Calculated properties

crystal  symmetry  system  functional  remark  result
Al6 As1 P1 Sb4  P1  neutral P interstitial (P(i)), vs. pure elements, 48 atoms/cell  PET-OMat-S (machine-learned potential)  -  ΔE_f 1.71 eV
Pt4Cu3Al  C2/m  (100) surface, 3.9 Å film  HSE06  -  near-Fermi-level density of states (DOS, window half-width ≈ 0.2 eV) 0.221 states/eV per atom
Sr2TiMnSe6  P-3m1  -  PET-OMat-S (machine-learned potential)  -  heat of formation -1.20 eV per atom
Bi2 In3 Sb1 Te9  Cm  -  r2SCAN+SOC  doubtful: it includes the strain energy of another functional's geometry  heat of formation -0.26 eV per atom
ordered Cd0.5Hg0.5Se  P3m1  -  HSE06  -  calculated largest eigenvalue gap in the neighborhood of the Fermi level 0.522 eV; calculated highest occupied to lowest unoccupied eigenvalue gap 0.522 eV
B5P2AsSb2  P1  -  PBEsol+D3(BJ)  -  hole conductivity effective mass (directional harmonic mean) 0.338 m0
BaSrMg2Bi4  I4mm  -  PBEsol  -  unit-cell edge length a 4.630 angstrom; c 23.83 angstrom; calculated density 7.210 g/cm³; average distance from each atom to its closest neighbor 3.188 angstrom; shortest interatomic contact 2.963 angstrom
HfTi4NbN6  Pm  Sn substituting for Ti (site 4 of 4), 1 in 8  OFR2  doubtful: it includes the strain energy of another functional's geometry  substitution energy E_sub 6.63 eV
Mo1 Nb5 Ti2 (100) surface  I4/mmm  9.1 Å thick layer  SOGGA  -  work function φ 4.55 eV
Ba2 Ca1 Fe1 O6 (110) surface  Fm-3m  8.7 Å thick layer  r2SCAN  -  near-Fermi-level density of states (DOS, window half-width ≈ 0.2 eV) 0.294 states/eV per atom; spin polarization P close to the Fermi level -99.84 %; largest local magnetic moment (spin contribution) 2.523 μB
V  -  (111)-oriented film, approximately 8 Å thick  rVV10+SOC  -  near-Fermi-level density of states (DOS, window half-width ≈ 0.2 eV) 1.505 states/eV per atom
Si5Ge2CSn2  Cm  -  MACE-MPA-0 (machine-learned potential)  -  heat of formation 0.19 eV per atom